crystal  case  theory  core-level Cu 2p3/2 binding energy (from the Fermi level, calibrated to one measured line) [eV]  core-level Cu 2p3/2 binding-energy shift (relative to the substrate's own line) [eV]
bare Cu(111)  surface Cu atom (bonded to 9 Cu, and to O of the adsorbate; 0.1 Å above the adsorbate-free surface's top heavy atom) beside intact adsorbed H2O, coverage 1.14 per nm²  PBEsol ΔSCF on r2SCAN+rVV10 geometries  932.43  -0.38